Q: What does DFT (LDA) give for wurtzite GaN:Ca (12.5% of cation sites) with compensating N vacancies (4.17% of N sites) (0 GPa, one Ga42Ca6N46 quasirandom supercell, spatially uniform +P to −P switching through P6_3/mmc) (remark: the same calculation in r2SCAN+rVV10 missed its lab check; real films switch at far lower fields)?
A: The intrinsic E_c from the steepest slope of the path (forward) is 32.9 MV/cm and the intrinsic coercive field from the maximum slope of the switching path, backward is 34.9 MV/cm.

Q: What does DFT-PBEsol give for Ce-alloyed polar Pca2₁ ZrO2 with Ce on 12.5% of cation sites (zero stress, single Zr28Ce4O64 SQS cell, homogeneous polarization switching with polar and spacer layers interchanged) (remark: the same calculation in r2SCAN+rVV10 missed its lab check; real films switch at far lower fields)?
A: The intrinsic E_c from the steepest slope of the path (forward) is 6.6 MV/cm and the intrinsic coercive field from the maximum slope of the switching path, backward is 5.8 MV/cm.

Q: What does DFT-PBEsol give for ZrO2:Sm (Pca2₁, 6.25% cation-site substitution, 1.56% of O sites vacant for charge balance) (unstressed, one Zr30Sm2O63 SQS, uniform polarization inversion, polar → tetragonal → reversed polar) (remark: the same calculation in r2SCAN+rVV10 missed its lab check; real films switch at far lower fields)?
A: The intrinsic E_c from the steepest slope of the path (forward) is 7.4 MV/cm and the intrinsic coercive field from the maximum slope of the switching path, backward is 4.5 MV/cm.

Task: estimate the DFT-r2SCAN result for polar orthorhombic (Pca21) ZrO2 with Ga on 3.12% of the cation sites and F on 1.56% of the anion sites (zero stress, single Zr31GaO63F SQS, homogeneous polarization switching via Pbcm, O ions crossing the cation planes) (remark: the same calculation in r2SCAN+rVV10 missed its lab check; real films switch at far lower fields).
Answer: intrinsic E_c from the steepest slope of the path (forward) 13.2 MV/cm and intrinsic coercive field from the maximum slope of the switching path, backward 13.2 MV/cm

Q: What does DFT-PBEsol give for polar orthorhombic (Pca21) HfO2 with Zr on 75% of the cation sites (stress-free, one quasi-random Zr24Hf8O64 cell, uniform polarization reversal with the polar and spacer layers swapping roles) (remark: the same calculation in r2SCAN+rVV10 missed its lab check; another path to the same state is lower; real films switch at far lower fields)?
A: The intrinsic E_c from the steepest slope of the path (forward) is 16.9 MV/cm and the intrinsic coercive field from the maximum slope of the switching path, backward is 16.8 MV/cm.

Task: estimate the DFT-r2SCAN result for polar Pca2₁ ZrO2 with cation-site fractions of 3.12% La and 3.12% Ta (zero stress, single Zr30LaTaO64 SQS, homogeneous polarization switching via Pbcm, O ions crossing the cation planes) (remark: the same calculation in r2SCAN+rVV10 missed its lab check; real films switch at far lower fields).
Answer: intrinsic E_c from the steepest slope of the path (forward) 14.6 MV/cm and intrinsic coercive field from the maximum slope of the switching path, backward 14.9 MV/cm

Q: What does r2SCAN+rVV10 give for wurtzite Al0.67Sc0.33N:Mg (12.5% of cation sites) with compensating N vacancies (4.17% of N sites) (0 GPa, one Al26Sc16Mg6N46 quasirandom supercell, spatially uniform +P to −P switching through P6_3/mmc) (remark: this method missed its lab check; probably an upper bound; real films switch at far lower fields)?
A: The intrinsic E_c from the steepest slope of the path (forward) is 7.3 MV/cm and the intrinsic coercive field from the maximum slope of the switching path, backward is 3.2 MV/cm.

Task: estimate the r2SCAN+rVV10 result for o-HfO2 (Pca2₁, polar) ((001) film, +1% biaxial strain, homogeneous switching via Pbcm with O crossing the cation planes) (remark: this method missed its lab check; real films switch at far lower fields).
Answer: intrinsic E_c from the steepest slope of the path (forward) 17.2 MV/cm and intrinsic coercive field from the maximum slope of the switching path, backward 17.3 MV/cm

Task: estimate the DFT-r2SCAN result for HfO2:Sr (Pca2₁, 3.12% cation-site substitution, 1.56% of O sites vacant for charge balance) ((111) layer under equibiaxial strain of +1%, one Hf31SrO63 special quasi-random cell, domain-wall-free switching with interchange of spacer and polar sublayers) (remark: the same calculation in r2SCAN+rVV10 missed its lab check; another path to the same state is lower; real films switch at far lower fields).
Answer: intrinsic E_c from the steepest slope of the path (forward) 12.1 MV/cm and intrinsic coercive field from the maximum slope of the switching path, backward 10.6 MV/cm

Q: What does DFT-PBEsol give for polar Pca2₁ ZrO2 with cation-site fractions of 3.12% Sc and 3.12% Ta (zero stress, single Zr30ScTaO64 SQS cell, homogeneous polarization switching with polar and spacer layers interchanged) (remark: the same calculation in r2SCAN+rVV10 missed its lab check; another path to the same state is lower; real films switch at far lower fields)?
A: The intrinsic E_c from the steepest slope of the path (forward) is 14.9 MV/cm and the intrinsic coercive field from the maximum slope of the switching path, backward is 14.7 MV/cm.

Task: estimate the DFT-r2SCAN result for polar orthorhombic (Pca21) ZrO2 with Lu on 12.5% of the cation sites and Nb on 12.5% of the cation sites (stress-free, one quasi-random Zr24Lu4Nb4O64 cell, uniform polarization reversal with oxygen crossing the cation planes, through Pbcm) (remark: the same calculation in r2SCAN+rVV10 missed its lab check; real films switch at far lower fields).
Answer: intrinsic E_c from the steepest slope of the path (forward) 14.7 MV/cm and intrinsic coercive field from the maximum slope of the switching path, backward 14.9 MV/cm

Q: What does DFT-PBEsol give for polar Pca2₁ Hf0.5Zr0.5O2 with cation-site fractions of 3.12% Ga and 3.12% Ta (unstressed, one Hf15Zr15GaTaO64 SQS, uniform polarization inversion, polar → tetragonal → reversed polar) (remark: the same calculation in r2SCAN+rVV10 missed its lab check; real films switch at far lower fields)?
A: The intrinsic E_c from the steepest slope of the path (forward) is 12.0 MV/cm and the intrinsic coercive field from the maximum slope of the switching path, backward is 11.5 MV/cm.

Task: estimate the DFT-PBEsol result for polar orthorhombic (Pca21) Hf0.5Zr0.5O2 ((001) film at -3% biaxial strain, one quasi-random Hf16Zr16O64 cell, uniform polarization reversal with the polar and spacer layers swapping roles) (remark: the same calculation in r2SCAN+rVV10 missed its lab check; real films switch at far lower fields).
Answer: intrinsic E_c from the steepest slope of the path (forward) 16.4 MV/cm and intrinsic coercive field from the maximum slope of the switching path, backward 16.2 MV/cm

Task: estimate the DFT (LDA) result for ZrO2:Y (Pca2₁, 6.25% cation-site substitution, 1.56% of O sites vacant for charge balance) (+2% biaxially strained (111) film, disorder represented by a single Zr30Y2O63 SQS, concerted polarization flip along the tetragonal pathway) (remark: the same calculation in r2SCAN+rVV10 missed its lab check; the tetragonal structure is distorted; real films switch at far lower fields).
Answer: intrinsic E_c from the steepest slope of the path (forward) 7.2 MV/cm and intrinsic coercive field from the maximum slope of the switching path, backward 5.7 MV/cm

Task: estimate the r2SCAN+rVV10 result for wurtzite Al0.83Sc0.17N doped with 16.7% In on the cation sites (0 GPa, one Al32Sc8In8N48 quasirandom supercell, spatially uniform +P to −P switching through P6_3/mmc) (remark: this method missed its lab check; real films switch at far lower fields).
Answer: intrinsic E_c from the steepest slope of the path (forward) 25.8 MV/cm and intrinsic coercive field from the maximum slope of the switching path, backward 26.2 MV/cm

Task: estimate the DFT-PBEsol result for polar orthorhombic (Pca21) HfO2 with Zr on 50% of the cation sites (stress-free, one quasi-random Hf16Zr16O64 cell, uniform polarization reversal with the polar and spacer layers swapping roles) (remark: the same calculation in r2SCAN+rVV10 missed its lab check; another path to the same state is lower; real films switch at far lower fields).
Answer: intrinsic E_c from the steepest slope of the path (forward) 17.1 MV/cm and intrinsic coercive field from the maximum slope of the switching path, backward 16.9 MV/cm